With LC-ωPBE-D3(BJ)/SMD//B3LYP-D4, we obtain for the aqueous cleavage of the Zn-O bond of Zn(OH)(H2O)2-OSn(OH)3 (a cluster model of an oxide of In, Ga, Zn or Sn, such as IGZO or ITO) by HF2⁻ (3 further explicit waters, etchant at 1 mol/L, a path on which the metal first binds the new group) (remark: this method missed its lab check; the metal has fewer neighbors than in many solids, so may react far more easily than its film; the metal may hold too few waters; ωB97M-V's barriers on metals are below measured ones; forms with a further bridge, which can be much lower, were left out) a ΔG‡ at 25 °C (maximum rise in G from the reactants or any prior minimum) of 39.8 kJ mol⁻¹ and a log10 of the reaction rate per bond in 1/s from the Eyring equation at 25 °C with 1 M etchant of 5.8.

With r2SCAN, we obtain for a peroxo species hosting self-trapped holes (charge state +2) in amorphous In-Ga-Zn-O (cation composition 2:1:2) (on atoms within a few Å of an O site at the top of the valence band, originally bonded to Ga at 1.90 Å, Zn at 1.94 Å, Zn at 2.04 Å, In at 2.11 Å, Fermi level at the conduction band minimum, against the perfect film) (remark: a learned potential made the glass; not checked against measurements, and a related check on crystals missed; one site in one model; includes a lasting rearrangement of the glass; the holes would rather be in the valence band) an energy of formation for charge state +2 of 2.84 eV.

With harmonic transition-state theory on r2SCAN+rVV10//rev-vdW-DF2, we obtain for the reaction C2H2* → 2 CH* on Rh(111) precovered with 11.9 O per nm² (1.01 nm² cell) (remark: the same calculation in rev-vdW-DF2 missed its lab check on clean surfaces' barriers; the layer rearranges into a higher form than its reference, and a lower one may exist; the slab's lower magnetic state isn't used) a log10(kf/s⁻¹) at 200 °C of -1.8, a log10(kf/s⁻¹) at 300 °C of 0.9, a log10(kf/s⁻¹) at 400 °C of 2.7 and a log10 of the reverse rate constant in s⁻¹ at 300 °C, per site at unit coverages of 2.0.

Calculations on a surface Mo atom (bonded to 2 O and 10 Mo, and to F of the adsorbate; 1.1 Å below the adsorbate-free surface's top heavy atom) beside the adsorbed product of the step WF6 → WF5* + F* on O(2×1)/Mo(110) with threefold-hollow adsorption at θ_O = 0.5 (coverage 0.89 per nm²) with r2SCAN ΔSCF on r2SCAN+rVV10 geometries (remark: its lab check passed, but had no case like this; the product may have lower forms) yield an EB(Mo 3d5/2) (EF = 0, calibrated to one experimental line) of 228.38 eV, a Mo 3d5/2 chemical shift referenced to the substrate's own Mo 3d5/2 line of 0.49 eV, an initial-state contribution to the Mo 3d5/2 core-level shift relative to the substrate peak of 0.61 eV and a final-state contribution to the Mo 3d5/2 core-level shift relative to the substrate peak of -0.12 eV.

With PBE0-D3(BJ), we obtain for the gas-phase reaction SiEt2 → SiEt + Et a bond strength as the dissociation enthalpy at T = 298 K of 281.9 kJ mol⁻¹ and a reaction entropy change at 298 K, 1 bar of 184 J/(mol K).

With a collision-limit estimate on ωB97M-V//PBE0-D3(BJ), we obtain for the gas-phase reaction ScCl3(NMe3) → ScCl3 + NMe3 (remark: not checked against measurements) a log10 of the upper-bound first-order rate constant (s⁻¹) in the high-pressure limit at 200 °C of -1.0, a log10 of the upper-bound first-order rate constant (s⁻¹) in the high-pressure limit at 300 °C of 2.4 and a log10 of the upper-bound first-order rate constant (s⁻¹) in the high-pressure limit at 400 °C of 4.7.

Calculations on a two-atom system of uncharged Mo and Ir in free space (lowest electronic state found, spin-unrestricted) with scalar-relativistic r2SCAN yield a 2M_S at R = 1.6 Å of 3, a 2M_S at R = 1.8 Å of 3 and a 2M_S at R = 2 Å of 3.

With r2SCAN+rVV10, we obtain for HCOOH adsorbed on fluorinated monoclinic HfO2(001), with 7.6 bridging F per nm² (coverage 0.95 per nm², intact) (remark: not checked against measurements; one of several forms of this termination; the surface is metastable, as it has a lower form) an adsorption energy, defined as E(adsorbate/surface) − E(surface) − E(free adsorbate) of -1.58 eV.

Calculations on gaseous Re(OH)2 (name: dihydroxorhenium) with PBE0-D3(BJ)//ωB97X-D3(BJ) (remark: not checked against measurements; a ground state's spin is unsure) yield an adiabatic ionisation energy of 7.50 eV and a vertical electron affinity (VEA) of 0.54 eV.

With PBE0-D3(BJ)//ωB97X-D3(BJ), we obtain for the reactant complex of the gas-phase oxidative addition Rh(acac) + N2H4 → Rh(acac)(NH2)2 (triplet; acac: acetylacetonate) (remark: not checked against measurements; a ground state's spin is unsure) a ΔH(298 K) relative to separated reactants of -122.6 kJ mol⁻¹.

With LDA on r2SCAN+rVV10 geometries, we obtain for a free-standing (111) film of 5 cation layers cut from monoclinic (P21/c) Hf0.5Zr0.5O2 (Hf and Zr in alternate planes, with 1 × (O replaced by 2 Cl) on each face per 49 Å² cell) (remark: not checked against measurements) a surface formation energy (mean of both faces, relative to the crystal and free HCl and H2O at 0 K) of 1.0 J/m^2, an excess energy over the bulk monoclinic (P21/c) polymorph and free HCl and H2O molecules at 0 K of 306.5 meV per cation, a ΔE_rxn per O exchanged for 2 Cl (clean-slab reference, HCl consumed, H2O formed, negative if favored) of -1.761 eV and an absolute electrostatic potential energy difference between the vacuum regions on either side of the slab of 0.01 eV.

With r2SCAN-D4//ωB97X-D3(BJ), we obtain for the gas-phase ion-pair formation e⁻ + IrCp(CO)(NMe3) → IrCp(CO)⁻ + NMe3⁺ + e⁻ (remark: not checked against measurements) a thermodynamic energy threshold E_thr at 0 K of 7.47 eV.

With r2SCAN on HSE06 geometries, we obtain for O on N's site in Si2N2O [Cmc21] (charge 0, spin 1/2, about C1 symmetry, nucleus: O with 2 Si at 1.62 Å, 3.78 Å from the atom with the most spin) (remark: this charge is never the stable one; in a test radical the isotropic part was over 25% off the all-electron value) a ¹⁷O isotropic hyperfine coupling constant of -3.16 MHz and a ¹⁷O anisotropic hfi parameter (A∥ − a)/2 of -0.19 MHz.

Calculations on one Xe atom in organosilicate glass (SiCOH) with CH2 as a quarter of its bridges (modelled as Si32C16O48H32) with rev-vdW-DF2 on r2SCAN+rVV10 geometries (remark: not checked against measurements; the glass is a bond-switching model) yield a binding energy at the deepest site in the host (free gas as zero, negative if bound, median across 5 cells) of -0.38 eV.

With r2SCAN ΔSCF on r2SCAN+rVV10 geometries, we obtain for a C atom (in C3H5O2; bonded to 2 H and 2 C) of reacted EtCOOH (split into C3H5O2 (on Al) and H (on O)) on bare alpha-Al2O3 (0001) (coverage 0.73 per nm²) (remark: other products may be lower) a binding energy Eb of the carbon 1s level with respect to the vacuum level of the surface without adsorbates (calibrated to one measured line) of 290.59 eV.

With PBE0-D3(BJ)//ωB97X-D3(BJ), we obtain for the gas-phase dissociation SiMe3(StBu) → SiMe2(StBu) + CH3 (remark: not checked against measurements) a bond dissociation energy at 0 K of 3.64 eV.